First-principles data

PBEsol gives a Hf-for-Ga substitution (Hf<sub>Ga</sub>) in β-Ga<sub>2</sub>O<sub>3</sub> (C2/m) (octahedral Ga site, charge +1) a d(Hf–O) for the 5th–6th nearest O atoms of 2.14 angstrom and a bond-stretching force constant k between Hf and its 5th through 6th closest O atoms of 4.0 eV/Å². PBEsol gives a Hf-for-Al substitution (Hf<sub>Al</sub>) in corundum (Al<sub>2</sub>O<sub>3</sub>) (neutral, 1 unpaired electron) a Hf–O distance to the 3 nearest O neighbors of 2.01 angstrom and a d(Hf–O) for the 4th–6th nearest O atoms of 2.17 angstrom. r²SCAN gives a Hf-for-Ga substitution (Hf<sub>Ga</sub>) in ZnInGaO<sub>4</sub> (R3m) (ordered model, charge +1) a Hf–O distance to the 3 nearest O neighbors of 1.98 angstrom, a spring constant along the Hf–O axis for each of the 3 nearest O atoms of 15.5 eV/Å², a d(Hf–O) for the 4th–5th nearest O atoms of 2.05 angstrom and a bond-stretching force constant k between Hf and its 4th through 5th closest O atoms of 8.0 eV/Å². PBEsol predicts that a Hf-for-In substitution (Hf<sub>In</sub>) in c-In<sub>2</sub>O<sub>3</sub> (C2-symmetric In site, charge +1) has a Hf–O distance to the 2 nearest O neighbors of 2.06 angstrom, a spring constant along the Hf–O axis for each of the 2 nearest O atoms of 7.2 eV/Å², a distance from Hf to each of its 3rd to 4th closest O neighbors of 2.08 angstrom, a Hf–O bond-stretching force constant k (3rd–4th closest O atoms) of 6.8 eV/Å², a d(Hf–O) for the 5th–6th nearest O atoms of 2.17 angstrom and a bond-stretching force constant k between Hf and its 5th through 6th closest O atoms of 3.4 eV/Å². r²SCAN predicts that baddeleyite-type HfO<sub>2</sub> has a d(Hf–O) to the closest O atom of 2.03 angstrom, a bond-stretching force constant k between Hf and its nearest O neighbor of 7.6 eV/Å², a distance between Hf and its 2nd closest neighboring O atom of 2.04 angstrom, a k<sub>stretch</sub>(Hf–O) for the 2nd closest O atom to Hf of 6.7 eV/Å², a distance from Hf to each of its 3rd to 4th closest O neighbors of 2.13 angstrom and a Hf–O bond-stretching force constant k (3rd–4th closest O atoms) of 4.0 eV/Å².